- WMoS2Se2 [Cm], sheet, 2 layers: HSE06@PBE (remark: doubtful) ionization potential 4.91 eV
- rock salt cesium chloride [Fm-3m, cubic]: GGA-PBE (remark: doubtful: it includes the strain energy of another functional's geometry) formation energy -2.00 eV/atom [measured: CsCl (Pm-3m): formation enthalpy = -442 kJ/mol (298 K)]